First-principles data

Within PBEsol on HSE06 geometries, the B(N)-B(N) complex in hexagonal boron nitride (at the measured lattice, charge -1, spin 1/2, about Cs symmetry, nucleus: B with 1 N at 1.38 Å and 2 B at 1.56 Å, 1.56 Å from the atom with the most spin) is found to have an a_iso(¹¹B) of -8.59 MHz, an A_dip(¹¹B) (A∥ = A_iso + 2A_dip) of 4.08 MHz, a ¹¹B quadrupolar coupling constant C_Q of -3.22 MHz and a net spin within the atom's Voronoi cell of 0.028 electrons.